Calculated properties

Calculations on monoclinic NbI3 (Cc) with a test of r²SCAN+rVV10's magnetic order (no splitting calculated) yield an average altermagnetic splitting ⟨ΔE⟩ from HSE06 of 0.000 eV.